Simulation summary

* LaCuMgSe3 (P21/m): r2SCAN stiffness matrix element C44 30.3 GPa, stiffness matrix element C55 31.0 GPa, stiffness matrix element C66 35.2 GPa, stiffness matrix element C15 -9.6 GPa, stiffness matrix element C25 -3.3 GPa, stiffness matrix element C35 -7.3 GPa
* Ba1 Br2 Hg1 O2 Pb1 (Cm, No. 8): r²SCAN+rVV10 stiffness matrix element C11 87.1 GPa, stiffness matrix element C12 31.1 GPa, stiffness matrix element C13 22.7 GPa, stiffness matrix element C22 60.8 GPa, stiffness matrix element C23 27.3 GPa, stiffness matrix element C33 48.8 GPa
* Ti2TaSi2 (P4/mbm): r2SCAN stiffness matrix element C11 376 GPa, stiffness matrix element C12 93.1 GPa, stiffness matrix element C13 113 GPa, stiffness matrix element C33 224 GPa, stiffness matrix element C44 132 GPa, stiffness matrix element C66 123 GPa
* Ni2PtIn (P4/mmm): r2SCAN stiffness matrix element C11 264 GPa, stiffness matrix element C12 153 GPa, stiffness matrix element C13 151 GPa, stiffness matrix element C33 226 GPa, stiffness matrix element C44 108 GPa, stiffness matrix element C66 92.0 GPa
* Ca3 Cu2 Zn7 (R-3m, No. 166): r2SCAN stiffness matrix element C11 104 GPa, stiffness matrix element C12 47.5 GPa, stiffness matrix element C13 41.0 GPa, stiffness matrix element C33 127 GPa, stiffness matrix element C44 32.3 GPa, stiffness matrix element C14 -1.6 GPa
* Ga3 Ti5 (I4/mcm, No. 140): r2SCAN stiffness matrix element C11 248 GPa, stiffness matrix element C12 63.0 GPa, stiffness matrix element C13 73.5 GPa, stiffness matrix element C33 200 GPa, stiffness matrix element C44 61.2 GPa, stiffness matrix element C66 95.2 GPa
* Au1 Sb1 Te1 (C2/c, No. 15): r²SCAN+rVV10 stiffness matrix element C44 19.3 GPa, stiffness matrix element C55 22.6 GPa, stiffness matrix element C66 33.4 GPa, stiffness matrix element C15 -1.3 GPa, stiffness matrix element C25 -0.5 GPa, stiffness matrix element C35 4.2 GPa
* K6 Mo4 O21 U2 (P-1, No. 2): r2SCAN stiffness matrix element C45 2.4 GPa, stiffness matrix element C46 -1.2 GPa, stiffness matrix element C56 4.7 GPa
* layered perovskite Sr2Nb2O7 (Cmc21, No. 36): r2SCAN stiffness matrix element C44 37.2 GPa, stiffness matrix element C55 99.0 GPa, stiffness matrix element C66 63.1 GPa
* Au1 Ba2 Sn2 Zn1 (P-6m2, No. 187): r2SCAN stiffness matrix element C11 87.4 GPa, stiffness matrix element C12 41.4 GPa, stiffness matrix element C13 21.4 GPa, stiffness matrix element C33 57.7 GPa, stiffness matrix element C44 23.1 GPa
* Eu1 Pd3 S4 (Pm-3n, No. 223): r2SCAN stiffness matrix element C11 166 GPa, stiffness matrix element C12 76.1 GPa, stiffness matrix element C44 33.3 GPa
* Fe1 Si2 Ti2 (C2/m, No. 12): r2SCAN stiffness matrix element C44 106 GPa, stiffness matrix element C55 97.7 GPa, stiffness matrix element C66 116 GPa, stiffness matrix element C15 1.6 GPa, stiffness matrix element C25 5.1 GPa, stiffness matrix element C35 12.0 GPa
* C9H6FNO3S (P-1, No. 2): r²SCAN+rVV10 stiffness matrix element C44 7.0 GPa, stiffness matrix element C55 6.5 GPa, stiffness matrix element C66 4.9 GPa, stiffness matrix element C14 -0.8 GPa, stiffness matrix element C15 0.5 GPa, stiffness matrix element C16 -3.1 GPa
* La3 Rh4 Zn4 (Immm, No. 71): r2SCAN stiffness matrix element C11 146 GPa, stiffness matrix element C12 93.5 GPa, stiffness matrix element C13 73.9 GPa, stiffness matrix element C22 122 GPa, stiffness matrix element C23 76.7 GPa, stiffness matrix element C33 147 GPa
* Au1 La1 Pd4 (Cmmm, No. 65): r2SCAN stiffness matrix element C44 36.8 GPa, stiffness matrix element C55 48.5 GPa, stiffness matrix element C66 43.6 GPa
* Cl7 Cs2 Cu1 (I4/mmm, No. 139): r²SCAN+rVV10 stiffness matrix element C11 30.5 GPa, stiffness matrix element C12 22.3 GPa, stiffness matrix element C13 5.1 GPa, stiffness matrix element C33 41.5 GPa, stiffness matrix element C44 6.6 GPa, stiffness matrix element C66 16.4 GPa
* Al1 Bi3 Mo2 O12 (C2/c, No. 15): r2SCAN stiffness matrix element C11 176 GPa, stiffness matrix element C12 47.7 GPa, stiffness matrix element C13 54.5 GPa, stiffness matrix element C22 121 GPa, stiffness matrix element C23 51.6 GPa, stiffness matrix element C33 177 GPa
* Al7 Ca2 (R-3m, No. 166): r2SCAN stiffness matrix element C11 106 GPa, stiffness matrix element C12 35.7 GPa, stiffness matrix element C13 44.4 GPa, stiffness matrix element C33 124 GPa, stiffness matrix element C44 31.1 GPa, stiffness matrix element C14 -3.8 GPa
* Au2 Pt1 Zn1 (P4/mmm, No. 123): r2SCAN stiffness matrix element C11 233 GPa, stiffness matrix element C12 142 GPa, stiffness matrix element C13 153 GPa, stiffness matrix element C33 234 GPa, stiffness matrix element C44 77.1 GPa, stiffness matrix element C66 46.2 GPa
* CaNi12B6 (R-3m): r2SCAN stiffness matrix element C11 334 GPa, stiffness matrix element C12 130 GPa, stiffness matrix element C13 123 GPa, stiffness matrix element C33 337 GPa, stiffness matrix element C44 108 GPa, stiffness matrix element C14 -17.9 GPa
* Co4 Ti1 Y1 (F-43m, No. 216): r2SCAN stiffness matrix element C11 165 GPa, stiffness matrix element C12 123 GPa, stiffness matrix element C44 64.6 GPa
* Ca2 F6 Sr1 (I4/mmm, No. 139): r2SCAN stiffness matrix element C11 133 GPa, stiffness matrix element C12 67.1 GPa, stiffness matrix element C13 49.0 GPa, stiffness matrix element C33 159 GPa, stiffness matrix element C44 32.9 GPa, stiffness matrix element C66 52.8 GPa
* Al13 Pt9 Sr4 (P-6m2, No. 187): r2SCAN stiffness matrix element C11 171 GPa, stiffness matrix element C12 84.5 GPa, stiffness matrix element C13 88.3 GPa, stiffness matrix element C33 158 GPa, stiffness matrix element C44 45.2 GPa
* C16H14BaO8 (C2/c): r²SCAN+rVV10 stiffness matrix element C11 28.7 GPa, stiffness matrix element C12 6.9 GPa, stiffness matrix element C13 14.9 GPa, stiffness matrix element C22 26.5 GPa, stiffness matrix element C23 9.3 GPa, stiffness matrix element C33 23.7 GPa
* NaBrO2·3H2O (P-1, No. 2): r²SCAN+rVV10 stiffness matrix element C11 30.6 GPa, stiffness matrix element C12 14.8 GPa, stiffness matrix element C13 18.6 GPa, stiffness matrix element C22 40.6 GPa, stiffness matrix element C23 18.1 GPa, stiffness matrix element C33 34.4 GPa
* Ga1 La4 Se1 Te2 (P2/m, No. 10): r²SCAN+rVV10 stiffness matrix element C46 21.5 GPa
* Cd1 Mg1 Te2 (Cm, No. 8): r²SCAN+rVV10 stiffness matrix element C11 65.0 GPa, stiffness matrix element C12 26.4 GPa, stiffness matrix element C13 30.1 GPa, stiffness matrix element C22 62.4 GPa, stiffness matrix element C23 33.3 GPa, stiffness matrix element C33 57.2 GPa
* Mn3Al5 (I4/mmm): r2SCAN stiffness matrix element C11 195 GPa, stiffness matrix element C12 41.8 GPa, stiffness matrix element C13 60.1 GPa, stiffness matrix element C33 173 GPa, stiffness matrix element C44 99.9 GPa, stiffness matrix element C66 110 GPa
* Al1 Hf3 N1 (Cmcm, No. 63): r2SCAN stiffness matrix element C11 300 GPa, stiffness matrix element C12 109 GPa, stiffness matrix element C13 104 GPa, stiffness matrix element C22 253 GPa, stiffness matrix element C23 99.6 GPa, stiffness matrix element C33 292 GPa
* Bi6 Ca4 O13 (Amm2, No. 38): r2SCAN stiffness matrix element C44 32.7 GPa, stiffness matrix element C55 30.0 GPa, stiffness matrix element C66 14.4 GPa
* Pt12 Sn3 Zn1 (P4/mmm, No. 123): r2SCAN stiffness matrix element C11 311 GPa, stiffness matrix element C12 182 GPa, stiffness matrix element C13 183 GPa, stiffness matrix element C33 305 GPa, stiffness matrix element C44 82.3 GPa, stiffness matrix element C66 81.4 GPa
* La1 Ni4 Si1 (Cmmm, No. 65): r2SCAN stiffness matrix element C44 46.9 GPa, stiffness matrix element C55 84.6 GPa, stiffness matrix element C66 41.9 GPa